Task: estimate the RPBE result for diffusion of carbon along the Σ3 (112)[1-10] symmetrical tilt grain boundary in body-centered cubic tungsten (remark: the same calculation in r2SCAN missed its lab check).
Answer: segregation energy relative to the most stable site in bulk W (negative = favourable) -1.56 eV